Computed values

| crystal | system | theory | remark | result |
|---|---|---|---|---|
| silanol-terminated SiO2 (α-cristobalite, (101) face) with 4.9 single ≡Si–OH sites per nm² | N atom (in C12H34HfN4; bonded to H, 2 C and Hf; donating an H bond to O; N-C 1.48 to 1.49 Å, N-Hf 2.41 Å) of reacted Hf(NEtMe)4 (turned into C12H34HfN4 (with H2 from the slab, on O)), adsorption density 0.61 nm⁻² | PBEsol ΔSCF on r2SCAN+rVV10 geometries | its lab check passed, but had no case like this; other products may be lower | core-level N 1s binding energy (from the vacuum level of the adsorbate-free surface, calibrated to one measured line) 405.72 eV |
| β-Si3N4(0001) with 6.0 NH2 and 6.0 NH per nm² | surface N atom (bonded to 3 Si; 2.9 Å below the surface's top heavy atom; one of 12 alike) | r2SCAN ΔSCF on r2SCAN+rVV10 geometries | its lab check passed, but had no case like this | core-level N 1s binding energy (from the vacuum level, calibrated to one measured line) 400.64 eV |